BAlN2 [P-4m2], O_N defect, under -1% of biaxial strain in the (001) plane (on the ordered crystal's own axes), 25% O / PBEsol / c: 4.218 Å / average of the 4 shortest interatomic distances from the doping site: 1.894 Å / volume change per atom: 1.191 %
MgCdPI [P3m1], As_P defect, under -1% of biaxial strain in the (0001) plane (on the ordered crystal's own axes), 1 in 9 / PBE (remark: doubtful) / c: 8.244 Å / volume change per atom: 0.688 %
WMoCuAl5 [P4/mmm], Ge_Al defect (next to 6 Al, 2 Cu, 2 Mo and 2 W), 20% Ge / PBEsol / c: 8.133 Å / average of the 12 shortest interatomic distances from the doping site: 2.762 Å / volume change per atom: -0.012 %
ZrTi3O8 [Immm] / r2SCAN (remark: doubtful) / c: 6.636 Å
rhombohedral gallium(III) fluoride, S_F defect, 16.7% S / PBEsol / c: 13.63 Å / average of the 2 shortest interatomic distances from the doping site: 2.311 Å / volume change per atom: 14.91 %
La2BiO2 [I4/mmm], C substituting for O, 25% C / PBEsol / c: 14.47 Å / average of the 4 shortest interatomic distances from the doping site: 2.366 Å / volume change per atom: 8.515 %